compound; theory; d(ad–Mo), shortest, most stable site [Å]; height above the topmost atom of the clean surface at the most stable adsorption site [Å]; QTAIM (Bader) charge at the minimum-energy site [e]; unsigned Hirshfeld spin moment of the adatom in its ground-state adsorption site [Bohr magnetons]
a single Cu adatom on Mo(100); PBEsol; 2.59; 1.18; -0.48; 0.00